First-principles data

* diffusion of Au along the fcc Cu Σ5 (210)[001] symmetric tilt GB: DFT-PBEsol (remark: the same calculation in r2SCAN missed its lab check) activation energy for migration of the Au–vacancy pair on Cu sites along [001] 1.06 eV, activation energy for migration of the Au–vacancy pair on Cu sites along [1-20] 1.06 eV, gold interstitial or interstitialcy migration barrier in the [001] direction 1.31 eV, gold interstitial or interstitialcy migration barrier in the [1-20] direction 1.53 eV